First-principles data

## regular As-As bond near the Al2O3/As-terminated GaAs(001) interface, 1.0 Å into the GaAs from interface 1, the upper As-terminated (001) face of GaAs against Al2O3, total charge 0, reaction: among the atoms of As-As + HF, a step that breaks As-H and forms As-H
r2SCAN+rVV10 results
remark: one path at one site in one model; not checked against measurements
IS energy referenced to the separated reactants, neutral site and gas-phase HF: -2.29 eV
relative energy of the final state (zero: separated neutral site and HF gas molecule): -1.69 eV